DFT results

When an O atom (bonded to 1 In, 1 Ga and 2 Zn; to 2 In, 1 Ga and 1 Zn without the defect; 3.74 Å from the defect) at interstitial H (charge -1; as a hydroxyl; nearest metals Ga at 2.5 Å, Zn at 2.6 Å, Zn at 2.7 Å, In at 2.7 Å and Zn at 2.8 Å) in amorphous InGaZnO4 (cooled at 270 K/ps) is calculated with HSE06 on r2SCAN geometries (remark: such values missed their lab check; a learned potential made the glass; it may ionize in a larger cell; metals trap two of the electrons, and in HSE06 such forms are almost never as stable as charge +1; includes a lasting rearrangement of the glass), the C_Q (e²qQ/h) of ¹⁷O is -3.04 MHz.